DFT results

YTaO4 (P-4m2) by mBJ -> reciprocal of the direction-averaged inverse hole effective mass 1.540 m₀
Mo2S3Se (P3m1, No. 156), ε_[1-100] = +1.2%, uniaxial by PBE+D3(BJ) -> reciprocal of the direction-averaged inverse hole effective mass 0.756 m₀, strain energy 1.515 meV/atom, uniaxial stress (+ tensile, − compressive) 2.402 GPa
GeSi3 (Cm) by GLLB-SC -> reciprocal of the direction-averaged inverse hole effective mass 0.205 m₀
Ta3NbO10 (Amm2, No. 38), (001) biaxial strain, ε = -3.6% by GLLB-SC (remark: doubtful) -> reciprocal of the direction-averaged inverse hole effective mass 2.031 m₀